Simulation summary

Calculations on the reaction MoO2(acac)2* → MoO(acac)2* + O* on Mo(110) precovered with 9.1 CO per nm² (1.75 nm² cell, acac: acetylacetonate) with optB88-vdW//rev-vdW-DF2 (remark: the same calculation in rev-vdW-DF2 missed its lab check on clean surfaces' barriers; the barrier may be too high, as the path starts above the reactants' lowest state) yield an activation barrier from the adsorbed reactant of 0.64 eV and an energy of the transition state relative to the gas-phase reactant of -3.30 eV.

With HSE06 on r2SCAN geometries, we obtain for a Ga atom (bonded to 5 O; 3.66 Å from the defect) at an O vacancy (charge 0; the missing O was bonded to 2 In and 1 Ga; nearest metals Ga at 1.6 Å, In at 1.9 Å, In at 2.6 Å, Ga at 3.1 Å and In at 3.6 Å) in a-In-Ga-O (cation ratio In:Ga = 2:1) (remark: such values missed their lab check; a learned potential made the glass) a quadrupole coupling C_Q of ⁷¹Ga of -8.6 MHz.

With PBEsol on HSE06 geometries, we obtain for the Pt_Zn defect in wurtzite zinc(II) oxide (charge -1, spin 1/2, about Cs symmetry, nucleus: Zn with 4 O at 1.96 to 1.97 Å, 5.02 Å from the atom with the most spin) (remark: the isotropic part lacks core polarization) an isotropic ⁶⁷Zn hyperfine coupling a of 8.96 MHz and an axial ⁶⁷Zn hyperfine coupling b (A∥ = a + 2b) of 0.68 MHz.

With HSE06 ΔSCF on r2SCAN+rVV10 geometries, we obtain for a C atom (bonded to 3 H and Al; one of 2 alike) of intact adsorbed AlMe3 on bare a-Al₂O₃ surface (adsorption density 0.90 nm⁻²) (remark: its lab check passed, but had no case like this; one small patch, and a learned potential made the glass; at best metastable, as a reacted form is lower) a core-level C 1s binding energy (from the vacuum level of the adsorbate-free surface, calibrated to one measured line) of 289.01 eV.

Calculations on the gas-phase proton-transfer reaction Ta(CH₃)₃Cl₂ + N₂H₄ → Ta(NH₂NH)(CH₃)₃Cl + HCl with PBE0-D3(BJ)//ωB97X-D3(BJ) (remark: the same calculation in ωB97M-V missed its lab check on transition metals' reaction enthalpies) yield a reaction enthalpy at 298 K of 15.8 kJ/mol.

With DFT (r2SCAN), we obtain for the Iᵢ defect in iridium monosilicide (Pnma, orthorhombic) (minimum-energy configuration, I_Si plus kicked-out Si, I coordination 6 Ir + 3 Si, off-lattice host Si) a shortest I-Ir distance of 2.58 Å, a shortest I-Si distance of 2.92 Å and a distance of I from the nearest ideal Si site (a vacated one) of 0.14 Å.

Calculations on aqueous-phase scission of the tungsten–oxygen bond in WO₂(OH)-OWO₂OH (a molecular model for WO₃) by the HF₂⁻ ion (3 extra explicit H2O, [etchant] = 1 M, incoming ligand coordinates to the metal first) with B3LYP-D4/C-PCM (remark: this method missed its lab check; the metal has fewer neighbors than in many solids, so may react far more easily than its film; the metal may hold too few waters; ωB97M-V's barriers on metals are below measured ones; forms with a further bridge, which can be much lower, were left out) yield a Gibbs energy rise at 25 °C (between the two points that set ωB97M-V's barrier) of 53.0 kJ/mol.

With ωB97M-V/SMD//B3LYP-D4, we obtain for the Ge-O bond-breaking step in the wet etch of GeF₃-OSi(OH)₃ (cluster model of Ge silicate) by aqueous HF with H₃O⁺ (3 extra explicit H2O, [preassociated etchant] = 1 M, associative mechanism) (remark: this method missed its lab check; the change with temperature is unreliable) a Gibbs energy barrier at 80 °C (largest rise from the reactants or any minimum reached first) of 40.1 kJ/mol and a log10 of the Eyring rate per bond in s⁻¹ (80 °C, 1 mol/L of preassociated etchant) of 6.9.

With r2SCAN+rVV10, we obtain for the reaction O-H* + (O)2Zr(NEtMe)2* → (O)3Zr(NEtMe)* + HNEtMe (later ligand exchange; following O-H* + Zr(NEtMe)4 → O-Zr(NEtMe)3* + HNEtMe and then O-H* + O-Zr(NEtMe)3* → (O)2Zr(NEtMe)2* + HNEtMe; the grafted Zr is bonded to two O of the surface) on amorphous SiO₂ surface with 4.1 OH groups per square nanometer (1.45 nm² supercell) (remark: one patch of a glass that a learned potential made) a highest occupied level of the slab (before the step, relative to vacuum) of -5.57 eV and a lowest unoccupied level of the slab (before the step, relative to vacuum) of -1.64 eV.

Calculations on solute Li atoms in zirconium diboride (P6/mmm, hexagonal) (chemical-potential range limited by precipitation of the pure elements or by vacancies forming spontaneously, without other compounds as competing phases) with optB86b-vdW on r2SCAN geometries (remark: the same calculation in r2SCAN missed its lab check; may not be converged with the cell's size; this route is in doubt) yield an equilibrium activation energy of diffusion by Zr vacancies, from its most stable site (Zr-rich) of 10.29 eV and an equilibrium activation energy of diffusion by Zr vacancies, from its most stable site (B-rich) of 7.13 eV.

With DFT (r2SCAN), we obtain for an O atom (bonded to 2 In and 2 Zn; 3.55 Å from the defect) at an O vacancy holding two H (charge 0; as two H on metals; the missing O was bonded to 1 In, 1 Ga and 2 Zn; nearest metals Ga at 1.6 Å, Zn at 1.9 Å, In at 2.5 Å, Zn at 2.7 Å and Zn at 3.4 Å) in amorphous indium gallium zinc oxide with an atomic ratio of In:Ga:Zn = 4:2:3 (remark: such values missed their lab check; a learned potential made the glass) a quadrupole coupling C_Q of ¹⁷O of 1.97 MHz and a field-gradient asymmetry η of 0.88.

Calculations on the gas-phase protolysis ScCp3 + N2H4 → Sc(NH2NH)Cp2 + CpH with r2SCAN-D4//ωB97X-D3(BJ) (remark: the same calculation in ωB97M-V missed its lab check on transition metals' reaction enthalpies) yield a reaction enthalpy at 298 K of -18.2 kJ/mol.

Calculations on solute Y atoms in ScAl (Pm3̄m, cubic) (chemical-potential range limited by precipitation of the pure elements or by vacancies forming spontaneously, without other compounds as competing phases) with DFT (r2SCAN) (remark: this method missed its lab check; this route is in doubt) yield an equilibrium activation energy of diffusion by Sc vacancies, from its most stable site (Sc-rich) of 2.80 eV, an equilibrium activation energy of diffusion by Al vacancies, from its most stable site (Sc-rich) of 3.46 eV, an equilibrium activation energy of diffusion by Sc vacancies, from its most stable site (Al-rich) of 1.82 eV and an equilibrium activation energy of diffusion by Al vacancies, from its most stable site (Al-rich) of 6.41 eV.

Calculations on the gas-phase ligand exchange HfH3Cl + BH3 → HfH4 + BH2Cl with CCSD(T)//ωB97X-D3(BJ) (remark: not checked against measurements) yield a reaction enthalpy at 298 K of 130.8 kJ/mol.

Calculations on aqueous [Pb(H3SiO4)(OH)(H2O)2] (seesaw, singlet, ligand bound by 1 O, protonated at O ×3; ligand, in any protonation state: silicate) with B3LYP-D4/C-PCM with no outer waters yield a O-H bond length of the most positive H of 0.971 Å, a zero-point energy of 280.3 kJ/mol and a coordination number of Pb of 4.

With r2SCAN+rVV10, we obtain for a loss peak (mostly the antisymmetric C-H stretch of CH3 bonded to N; the lower in wavenumber of 2 such) in the infrared difference spectrum (after less before, reacting groups only, field normal to the surface, 20 cm-1 line width) of the step N-Hf(NH2)(NMe2)2* + NH3 → N-Hf(NH2)2(NMe2)* + HNMe2 (earlier: Hf(NMe2)4 binds at N-H and loses NMe2 as HNMe2, then NH3 replaces the grafted group's NMe2 with NH2, releasing HNMe2) on β-Si₃N₄(0001) with 6.0 NH₂/nm² and 6.0 NH/nm² (cell area 1.5 nm²) (remark: such values missed their lab check in r2SCAN+rVV10; the product may have lower forms) a harmonic wavenumber of 2926 cm-1.

Calculations on solid Mn2(C7H12N3)2(C5H5)2 (C7H12N3 has SMILES C1CN=C2[N-]CCCN2C1) (molecular solid, P1̄, 1 f.u. per primitive cell) with r2SCAN-D4//rev-vdW-DF2 (remark: the same calculation in rev-vdW-DF2 missed its lab check on differences between like compounds; melting and decomposition are ignored; this method overstates metal-organics' vapor pressures, on average over tenfold; the crystal's bond lengths may be wrong, to judge by measurements; a very soft mode may overstate the entropy and pressure) yield a log10 of the vapor pressure in Pa (25 °C) of -9.3, a log10 of the vapor pressure in Pa (200 °C) of 1.2, a log10 of the vapor pressure in Pa (250 °C) of 2.9, a log10 of the vapor pressure in Pa (300 °C) of 4.3 and a sublimation temperature at a vapor pressure of 1 Torr of 500 K.

With DFT (r2SCAN), we obtain for a Zn atom (neighbours O at 1.95, 1.96, 2.03 and 2.46 Å; nearest metal Zn at 3.01 Å; 2.07 Å from the defect) at an O vacancy with one H 3.0 Å away (charge 0; as H on metal; the missing O was bonded to 2 Ga and 2 Zn; the metals nearest to the vacant site are Ga at 1.9 Å, Zn at 2.1 Å, Ga at 2.1 Å, Zn at 3.2 Å and Ga at 3.2 Å) in a-Ga-Zn-O (cation ratio Ga:Zn = 2:1) (remark: a learned potential made the glass; this form is never the stable one in HSE06) a net s spin on the atom (in its PAW sphere) of 0.012 electrons, a net p spin on the atom (in its PAW sphere) of 0.012 electrons and a net d spin on the atom (in its PAW sphere) of 0.006 electrons.

Calculations on the aqueous cleavage of the Zr-O bond of Zr(OH)3-OZr(OH)3 (a cluster model of ZrO2) by HF (2 further explicit waters, etchant at 1 mol/L, a path on which the metal first binds the new group) with PBE0-D3(BJ)/SMD//B3LYP-D4 (remark: this method missed its lab check; the metal has fewer neighbors than in many solids, so may react far more easily than its film; the metal may hold too few waters; ωB97M-V's barriers on metals are below measured ones; forms with a further bridge, which can be much lower, were left out) yield a Gibbs energy barrier at 25 °C (largest rise from the reactants or any minimum reached first) of 49.0 kJ/mol and a log10 of the Eyring rate per bond in s⁻¹ (25 °C, 1 mol/L of etchant) of 4.2.

With DFT (r2SCAN), we obtain for V_O+H near the interface of the Hf₀.₅Zr₀.₅O₂/SiO₂/Si(001) stack (0.1 Å into a-Hf₀.₅Zr₀.₅O₂ from interface 2 (first SiO₂-Hf₀.₅Zr₀.₅O₂ interface)) (remark: one site in one model; the passivant doesn't stay bonded at the defect; includes a wider rearrangement of the stack; its depth differs with its charge; the same calculation in HSE06 missed its lab check) a transition level above valence band of Si (+3/+1) of 0.22 eV.

Calculations on the N_Ga defect in hexagonal gallium(III) nitride (charge -2, spin 1, about C1 symmetry, nucleus: N with 1 N at 1.27 Å and 1 Ga at 1.91 Å, part of the defect and with the most spin) with PBEsol on HSE06 geometries (remark: the state is in doubt; the ground state is unsure) yield an isotropic ¹⁴N hyperfine coupling a of 29.4 MHz, an axial ¹⁴N hyperfine coupling b (A∥ = a + 2b) of -13.0 MHz, a quadrupole coupling eQVzz/h of ¹⁴N of -0.48 MHz and a net spin on the atom (in its Voronoi cell) of 0.945 electrons.

With DFT (LDA), we obtain for Ruddlesden-Popper-type Sr₄Zr₃O₁₀ (P21/c film, (001) orientation, biaxial strain of 0%, a ≤ b along the ideal Ruddlesden-Popper axes) (remark: the same calculation in r2SCAN+rVV10 missed its lab check; the Ruddlesden-Popper cell can't hold tilts that may lower it; r2SCAN+rVV10 missed a lab check of how strain shifts anatase's soft mode) a soft-mode frequency along a of 143 cm-1, a soft-mode frequency along b of 143 cm-1, a soft-mode frequency along c of 156 cm-1, a soft-mode share of the ionic permittivity along a of 0.19, a soft-mode share of the ionic permittivity along b of 0.19 and a soft-mode share of the ionic permittivity along c of 0.20.

With HSE06 on r2SCAN geometries, we obtain for an extra Ru atom in amorphous CaMgSi2O6 (charge +4, Fermi level at mid-gap, mean over cells' lowest sites) (remark: not checked against measurements; a learned potential made the glass) a solution energy (against a free Ru atom) of -0.44 eV.

Calculations on the reaction F(g) → F(surface) on Pd(111) surface carrying 11.4 adsorbed fluorine atoms per nm², with no termination before adsorption (0.79 nm² surface cell) with rev-vdW-DF2//r2SCAN+rVV10 (remark: r2SCAN+rVV10 missed its lab check; a rebuilt layer, which a real surface needn't reach; its electronic state is in doubt; r2SCAN+rVV10's magnetism here may be an artefact) yield a mean reaction energy (from zero up to this coverage) of -3.15 eV.